Computed values

Q: What does optB88-vdW//rev-vdW-DF2 give for atomic H on acac-precovered Ir(211) (1.6 acac/nm²) (1.82 nm² cell, acac: acetylacetonate) (remark: the same calculation in rev-vdW-DF2 missed its lab check on clean surfaces; the layer has a lower arrangement that the search missed; the search may have missed a lower arrangement of the layer; the clean surface's cell may differ in width)?
A: The change in adsorption energy relative to the clean surface (positive = weaker binding) is 0.02 eV.

Task: estimate the RPBE//rev-vdW-DF2 result for atomic H adsorbed on Rh(111) precovered with 1.9 hfac per nm² (1.57 nm² cell, hfac: hexafluoroacetylacetonate) (remark: the same calculation in rev-vdW-DF2 missed its lab check on clean surfaces; the clean surface's cell may differ in width).
Answer: change in adsorption energy relative to the clean surface (positive = weaker binding) 0.10 eV

Q: What does rev-vdW-DF2 give for SiH3SiH2 adsorbed on the Mo(321) surface precovered with 6.3 × 10^14 I atoms/cm² (supercell area of 1.11 nm²) (remark: this method missed its lab check on clean surfaces; the layer rearranges into a higher form than its reference, and a lower one may exist; an adsorbate has partly split; an adsorbed state may be short-lived)?
A: The change in adsorption energy relative to the clean surface (positive = weaker binding) is 1.60 eV.

Q: What does r2SCAN+rVV10//rev-vdW-DF2 give for Ru(dmpd)2 adsorbed on Ru(10-15) precovered with 5.9 CO per nm² (1.69 nm² cell, dmpd: 2,4-dimethylpentadienyl) (remark: the same calculation in rev-vdW-DF2 missed its lab check on clean surfaces; an adsorbed state may be short-lived; it binds differently on the clean surface)?
A: The change in adsorption energy relative to the clean surface (positive = weaker binding) is 1.19 eV.